Calculations on C16H6Cl2N4 [P21/c] (3 GPa) with rVV10 yield an electron effective mass of 1.71 m0.

Calculations on GaAl4AsSb4 [Imm2] with mBJ (remark: doubtful) yield an electron effective mass of 0.16 m0.

Calculations on Pb2Ta2O7 [C2/m] with r2SCAN yield an electron effective mass of 1.06 m0.

Calculations on Ge2H12B2N2 [P21/c] (3 GPa) with rVV10 yield an electron effective mass of 0.58 m0.